MS2 gives orthorhombic BaPd4B in Pnma a net magnetic moment μ of 0.0 μB/atom.
r2SCAN+rVV10 predicts that triclinic (NO2)8Tc(AsF6)7F6 in P1 (remark: the magnetic order is undecided) has a net magnetic moment μ of 0.0 μB/atom.
r²SCAN gives triclinic CuV6O15 in P1 (remark: the magnetic order is undecided) a net magnetic moment μ of 0.0 μB/atom.
r2SCANh predicts that orthorhombic Sc16Mo7TeO48 in Fmmm has a net magnetic moment μ of 0.0 μB/atom.
PBEsol gives orthorhombic TiNb2B4 in Immm a net magnetic moment μ of 0.0 μB/atom.
r²SCAN gives cubic ScPt7 in Fm-3m a net magnetic moment μ of 0.0 μB/atom.
r²SCAN predicts that orthorhombic Eu3Au in Pnma has a net magnetic moment μ of 5.7 μB/atom.
r2SCAN+rVV10 gives tetragonal Cd4TeSeS2 in I-42m a net magnetic moment μ of 0.0 μB/atom.
r²SCAN gives schreibersite (triiron phosphide) a net magnetic moment μ of 1.7 μB/atom. Experimentally, it has a saturation moment per atom of 1.35 μB.
r²SCAN predicts that tetragonal Mo5AlGe2 in I4/mcm has a net magnetic moment μ of 0.0 μB/atom.
HSE06 predicts that Hf2AgN in P63/mmc has a net magnetic moment μ of 0.0 μB/atom.
r²SCAN predicts that orthorhombic Mn2B3 in Cmcm (remark: the magnetic order is undecided) has a net magnetic moment μ of 0.0 μB/atom.